Calculated properties

Calculations on a rearranged form of α-cristobalite SiO2(101) with NH2, after replacing 0.6 NH2 per nm² by F (1.63 nm² cell) with HSE06//r2SCAN+rVV10 (remark: the surface is metastable, as it has a lower form) yield a highest occupied level of the slab's upper half (relative to vacuum) of -6.58 eV and a lowest unoccupied level of the slab's upper half (relative to vacuum) of -0.65 eV.
Calculations on GaN(0001) (initially 0.75 ML NH$_{2}$ + 0.25 ML NH$_{3}$ filling the Ga top sites) with 2.9 Cl atoms per nm² in place of NH$_{2}$ (1.05 nm^2 surface supercell) with HSE06//r2SCAN+rVV10 (remark: the polar slab has an unscreened field) yield a highest occupied level of the slab's upper half (relative to vacuum) of -6.55 eV and a lowest unoccupied level of the slab's upper half (relative to vacuum) of -2.30 eV.